Crystal	Space group	Case	Method	Remark	Result
diamond (carbon)	-	substitutional Cr, charge 0, spin 1, about Td symmetry, nucleus: C with 3 C at 1.50 to 1.51 Å and 1 Cr at 1.78 Å, 1.78 Å from the atom with the most spin, mean of 4 alike	r2SCAN on HSE06 geometries	-	Voronoi atomic spin population ρ -0.018 electrons
monoclinic hafnium(IV) oxide	-	complex formed by an O vacancy and Ca substituting for Hf, charge +1, spin 1/2, on the O site with 3 Hf at a mean 2.08 Å, about C1 symmetry, nucleus: Hf with 7 O at 2.04 to 2.23 Å, 2.23 Å from the atom with the most spin	DFT-HSE06	this charge is never the stable one	Voronoi atomic spin population ρ -0.013 electrons; s contribution to the site's PAW-sphere spin magnetisation -0.001 electrons; integrated p spin density inside the atomic PAW sphere -0.001 electrons; d-projected spin magnetization within the atom's PAW sphere -0.012 electrons
monoclinic zirconium(IV) oxide	P2₁/c	complex formed by Ti substituting for Zr and Hf substituting for Zr, charge -1, spin 1/2, about C1 symmetry, nucleus: Hf with 7 O at 2.07 to 2.26 Å, part of the defect, 3.43 Å from the atom with the most spin	DFT-HSE06	-	Voronoi atomic spin population ρ 0.000 electrons
ZrSiO4	I41/amd	F on O's site next to a vacancy of O, charge 0, spin 1/2, about Cs symmetry, nucleus: Zr with 6 O at 2.11 to 2.27 Å and 1 F at 2.28 Å, 3.07 Å from the atom with the most spin	DFT-HSE06	this charge is never the stable one	Voronoi atomic spin population ρ 0.235 electrons; s contribution to the site's PAW-sphere spin magnetisation 0.028 electrons; integrated p spin density inside the atomic PAW sphere 0.004 electrons; d-projected spin magnetization within the atom's PAW sphere 0.147 electrons; f-electron spin density integrated over the atomic PAW sphere 0.001 electrons
anatase (titanium(IV) oxide)	-	Ni substituting for Ti, charge -1, spin 1/2, about D2d symmetry, nucleus: Ni with 6 O at 1.85 to 1.99 Å, part of the defect and with the most spin	PBEsol on HSE06 geometries	-	Voronoi atomic spin population ρ 0.725 electrons
zinc-blende GeSi	-	complex formed by a Si vacancy and Sn substituting for Ge, an ordered alloy, charge +1, spin 1/2, about Cs symmetry, nucleus: Si with 4 Ge at 2.39 to 2.42 Å, 6.01 Å from the atom with the most spin, mean of 2 alike	DFT-HSE06	sensitive to the k-mesh	Voronoi atomic spin population ρ 0.021 electrons; s contribution to the site's PAW-sphere spin magnetisation 0.001 electrons; integrated p spin density inside the atomic PAW sphere 0.009 electrons; d-projected spin magnetization within the atom's PAW sphere 0.001 electrons
wurtzite gallium mononitride	-	complex formed by Mn substituting for Ga and As substituting for N, charge +2, spin 1, about C3v symmetry, nucleus: Mn with 3 N at 1.80 to 1.81 Å and 1 As at 2.23 Å, part of the defect and with the most spin	DFT-HSE06	-	Voronoi atomic spin population ρ 2.463 electrons; s contribution to the site's PAW-sphere spin magnetisation 0.022 electrons; integrated p spin density inside the atomic PAW sphere -0.007 electrons; d-projected spin magnetization within the atom's PAW sphere 2.407 electrons
hexagonal La2O3	P-3m1	N on O's site next to N on O's site, charge +2, spin 1, on the O site with 6 La at a mean 2.73 Å and the O site with 4 La at a mean 2.39 Å, about Cs symmetry, nucleus: La with 6 O at 2.31 to 2.75 Å and 1 N at 2.70 Å, 2.7 Å from the atom with the most spin	PBEsol on HSE06 geometries	-	Voronoi atomic spin population ρ 0.037 electrons